DFT results

RPBE on rescaled r2SCAN geometries predicts that a free-standing 1.24 nm diameter [100] nanowire of tetragonal tantalum arsenide (I4_1md) (24 atoms/cell, cell formula Ta12As12) (remark: partly reconstructed from the ideal cut) has a lowest atomic magnetic moment (negative if opposed to the largest) of -0.01 μB and a net sum of the atomic magnetic moments (per 24-atom cell) of 0.60 μB.